r2SCAN predicts that an O atom (bonded to 2 In, 1 Ga and 1 Zn; 3.56 Å from the defect) at an O vacancy (charge +2; the missing O was bonded to 3 In and 1 Ga; nearest metals In at 1.7 Å, Ga at 2.5 Å, In at 2.5 Å, In at 2.6 Å and Zn at 3.0 Å) in low-density a-InGaZnO4 model with ρ = 5.53 g·cm⁻³ (remark: such values missed their lab check; a learned potential made the glass; includes a lasting rearrangement of the glass) has a quadrupole coupling C_Q of ¹⁷O of 1.89 MHz and a field-gradient asymmetry η of 0.57.

transition-state theory on optB88-vdW//r2SCAN+rVV10 (no better than guessing on published processes) predicts that the initial uptake of MoCl5 after the inhibitor 3-hexyne (100 Pa; a full layer wherever it stays) on clean Ru(0001) compared with amorphous SiO2 with an OH density of 4.1 nm⁻² (precursor partial pressure 10 Pa) (remark: r2SCAN+rVV10 missed its lab check on sticking probabilities; first steps on ideal surfaces, not a film's selectivity; one patch of a glass that a learned potential made; the limits are for a further step that takes 1 s or no time; the slab has a lower form; this approach missed its lab check on selectivity; uptake on Ru(0001) is rough; uptake on SiO2 may be too low) has a lower limit of log10 of the uptake rate on Ru(0001) over that on SiO2 (250 °C) of -4.0, a lower limit of log10 of the uptake rate on Ru(0001) over that on SiO2 (400 °C) of -6.8, a lower limit of log10 of the uptake rate on Ru(0001) over that on SiO2 (550 °C) of -8.1, a upper limit of log10 of the uptake rate on Ru(0001) over that on SiO2 (250 °C) of 0.0, a upper limit of log10 of the uptake rate on Ru(0001) over that on SiO2 (400 °C) of -0.2 and a upper limit of log10 of the uptake rate on Ru(0001) over that on SiO2 (550 °C) of -0.4.

HSE06 on r2SCAN geometries gives a Zn atom (bonded to 5 O; 3.51 Å from the defect) at an O vacancy holding one H (charge -1; as H on metal; the missing O was bonded to 1 In, 1 Ga and 2 Zn; nearest metals Ga at 1.9 Å, Zn at 2.0 Å, Zn at 2.3 Å, In at 2.9 Å and Zn at 3.5 Å) in a-In–Ga–Zn–O with cation ratio In:Ga:Zn = 1:3:6 (remark: such values missed their lab check; a learned potential made the glass; it may ionize in a larger cell; metals trap two of the electrons, and in HSE06 such forms are almost never as stable as charge +1) a quadrupole coupling C_Q of ⁶⁷Zn of -18.4 MHz.

r2SCAN ΔSCF gives C on Al's site next to interstitial H in alpha-Al2O3 (space group R-3c) (charge 0, atom: O with 1 C at 1.45 Å and 3 Al at 1.92 to 2.23 Å, 1.4 Å from the defect) (remark: such values missed their lab check) a core-level O 1s binding-energy shift (relative to the perfect crystal) of 1.33 eV, an initial-state part of the O 1s shift (relative to the perfect crystal) of 1.53 eV and a final-state (screening) part of the O 1s shift (relative to the perfect crystal) of -0.20 eV.

ωB97M-V//PBE0-D3(BJ) predicts that the gas-phase reaction CuF → Cu + F has a reaction enthalpy at 298 K of 414.4 kJ/mol.

r2SCAN+rVV10 predicts that a-Si3N4 with mixed NH2/NH termination (restructured, 0.9 NH2 groups/nm² exchanged for Cl) (simulation cell with a 1.16 nm² cross-section parallel to the surface) (remark: one patch of a glass that a learned potential made) has a mean Bader charge (added Cl bonded to 1 Si) of -0.81 e and a mean Cl-Si bond length (added Cl bonded to 1 Si) of 2.106 Å.

PBEsol (partly with r2SCAN force constants) + T-matrix and Boltzmann transport predicts that H on Si's site in diamond cubic Si (space group Fd-3m) (charge +1, H relaxed off the site, like an interstitial beside a vacancy, no free-carrier scattering, 1e20 defects/cm³) (remark: the same calculation in r2SCAN missed its lab check on dopants that give free carriers; from a small supercell, whose images affect the defect strongly; rough, as an atom is too loosely held to be harmonic; sensitive to a small gap between the defect's levels) has a lattice thermal conductivity at 300 K (free paths limited by boundaries to 20 nm) of 10.3 W/(m K), a lattice thermal conductivity at 300 K (free paths limited by boundaries to 100 nm) of 16.3 W/(m K) and a lattice thermal conductivity at 300 K (free paths limited by boundaries to 1000 nm) of 20.1 W/(m K).

PBEsol predicts that silver(650) (space group Fm-3m) (vicinal to (110), no surface reconstruction) (remark: not checked against measurements) has a surface energy of 1.20 J/m2. When Ag (Fm-3m) is measured, the mean surface energy is 1.14 J/m² (crystal-vapor).

r2SCAN+rVV10 predicts that one CO2 molecule in bond-switching model of amorphous SiO2 at normal density (bottleneck of one cell, ring = 7 Si + 7 O, d(bottleneck center–nearest atom) = 2.04 Å in the unperturbed host, guest–host d_min = 2.38 Å for C···O) (remark: the glass is a bond-switching model) has a length of the hop over the barrier of 7.2 Å, a largest net move of an atom of the glass in the hop over the barrier of 0.1 Å, a barrier of that single hop from its shallower side (at coarser settings) of 1.22 eV and a barrier of that single hop from its deeper side (at coarser settings) of 1.30 eV.

r2SCAN+rVV10 + spin-orbit coupling gives NO on Te's site in free-standing monolayer 2H-MoTe2 (remark: such values missed their lab check) a transition level above valence band (+1/0) of -0.04 eV, a transition level below conduction band (+1/0) of 1.08 eV, a transition level relative to the vacuum level (+1/0) of -4.99 eV, a transition level above valence band (0/-1) of 0.63 eV, a transition level below conduction band (0/-1) of 0.41 eV and a transition level relative to the vacuum level (0/-1) of -4.32 eV.

CCSD(T)//ωB97X-D3(BJ) gives the gas-phase dissociative ionization e⁻ + AsHMe2 → AsMe2⁺ + H + 2 e⁻ (remark: not checked against measurements) a thermochemical threshold energy at 0 K of 10.92 eV.

B2GP-PLYP-D3(BJ)//ωB97X-D3(BJ) predicts that the unimolecular gas-phase decomposition of Pt(CO)2(OH2) to Pt(CO)(OH2) + CO (remark: not checked against measurements) has a bond dissociation energy at 0 K of 0.96 eV.

r2SCAN+rVV10 predicts that Ir cluster with 4 atoms on Ta(110) (most stable configuration found, no reaction with the surface) (remark: this method missed its lab check) has a binding energy per atom against isolated adatoms (positive if bound) of -0.14 eV, an energy to detach one atom as an isolated adatom of -0.06 eV, an energy per atom relative to the bulk metal of -0.72 eV, a binding energy per atom against free atoms (positive if bound) of 8.29 eV and an energy to split into adsorbed clusters of 2 and 2 atoms of 0.17 eV.

PBE0-D3(BJ)//ωB97X-D3(BJ) predicts that dissociative electron capture by gaseous (CF3)2CHOH to give CF3CH(O)CF3 + H⁻ (parent molecule: hexafluoroisopropanol) (remark: not checked against measurements) has a thermochemical threshold energy at 0 K of 3.88 eV.

PBEsol + Boltzmann transport with a constant mean free path predicts that B2 YIn (space group Pm-3m) (r2SCAN structure) (remark: the same calculation in r2SCAN missed its lab check) has an ordinary weak-field Hall coefficient at 295 K (negative if electron-like) of -6.01 ×10⁻¹⁰ m³/C.

ωB97M-V//PBE0-D3(BJ) predicts that gaseous RhCl (remark: spin-orbit coupling is treated only roughly) has an energy of the broken-symmetry singlet relative to the triplet of 24.2 kJ/mol.

r2SCAN+rVV10//rev-vdW-DF2 predicts that the reaction Mo(N(CH3)2)3* → Mo(N(CH3)2)2* + N(CH3)2* on Mo(110) (remark: the same calculation in rev-vdW-DF2 missed its lab check) has an activation barrier from the adsorbed reactant of 0.54 eV.

PBE0-D3(BJ)//ωB97X-D3(BJ) predicts that the gas-phase ligand exchange IrCp(CO)2 + AlH3 → IrH(CO)2 + AlH2Cp (remark: not checked against measurements) has a reaction enthalpy at 298 K of 109.7 kJ/mol.

r2SCAN predicts that monoclinic (P21/c) ZrO2 with Ti on 25% of the cation sites (stress-free, one quasi-random Zr24Ti8O64 cell) has a mean static permittivity (at fixed strain) of 25.1, a lowest principal static permittivity (at fixed strain) of 18.4, a middle principal static permittivity (at fixed strain) of 24.6 and a highest principal static permittivity (at fixed strain) of 32.2.

B2GP-PLYP-D3(BJ)//ωB97X-D3(BJ) gives the gas-phase ion-pair formation e⁻ + YH(OEt)2 → YH(OEt)⁺ + OEt⁻ + e⁻ (remark: not checked against measurements) a thermochemical threshold energy at 0 K of 9.00 eV.

LAK on r2SCAN geometries gives an O atom (bonded to 2 Ga and 1 Zn at 1.81 to 1.98 Å) in amorphous oxide of Ga and Zn in the atomic ratio 1:2 (defect-free quenched configuration #2) (remark: such values missed their lab check; a learned potential made the glass) a quadrupole coupling C_Q of ¹⁷O of 5.06 MHz.

r2SCAN with semicore states predicts that an O atom (bonded to 2 In, 1 Ga and 1 Zn at 1.87 to 2.24 Å) in amorphous In-Ga-Zn oxide (In:Ga:Zn = 4:1:1) (defect-free, quenched sample 4) (remark: such values missed their lab check; a learned potential made the glass) has a quadrupole coupling C_Q of ¹⁷O of 1.93 MHz.

PBE0-D3(BJ)//ωB97X-D3(BJ) predicts that the gas-phase dissociation AlCl(NMe3) → Al(NMe3) + Cl (remark: not checked against measurements) has a bond dissociation energy at 0 K of 5.05 eV.

HISS predicts that interstitial O in amorphous In-Ga-Zn oxide (In:Ga:Zn = 1:4:1) (at a site where it rests at charge 0 as a peroxide ion, with O bonded to Zn at 1.96 Å, Ga at 2.08 Å, and O bonded to Ga at 1.88 Å, Zn at 2.08 Å) (remark: a learned potential made the glass; not checked against measurements, and a related check on crystals missed; one site in one model) has a transition level below conduction band (0/-2) of 1.22 eV and a transition level above valence band (0/-2) of 2.78 eV.